{"formula": "Ru(acac)3 adsorbed on Ru(10-15) precovered with 5.9 CO per nm²", "case": "1.69 nm² cell, acac: acetylacetonate", "xc": "rev-vdW-DF2", "longest C-O bond length within the adsorbate [Å]": 1.39, "C-H bond length within the adsorbate [Å]": 1.25}
{"formula": "MoHCp(CO)3 adsorbed on Mo(110) precovered with 9.1 NH per nm²", "case": "1.75 nm² cell", "xc": "rev-vdW-DF2", "remark": "an adsorbed state may be short-lived; it may split as it lands; the layer has a lower arrangement that the search missed", "longest C-O bond length within the adsorbate [Å]": 1.30, "Mo-H bond length within the adsorbate [Å]": 1.96}